Computed values

Formula  Space group  Method  Result
TiGe3N5  No. 194  DFT (r2SCAN)  calculated energy gap 0.00 eV
C15 NbCo2  No. 227  r2SCAN+rVV10  bulk modulus 217 GPa